Simulation summary

The iron-vacancy pair (FeGa–VGa) in wurtzite GaN (charge -2, spin 3, about C1 symmetry, nucleus: Ga with 4 N at 1.92 to 1.96 Å, 4.5 Å from the atom with the most spin) was studied in hybrid DFT (HSE06) (remark: the isotropic part lacks core polarization), where its ⁶⁹Ga isotropic hyperfine coupling equals -17.1 MHz and its dipolar hyperfine coupling T(⁶⁹Ga) (A∥ = A<sub>iso</sub> + 2T) equals -0.16 MHz.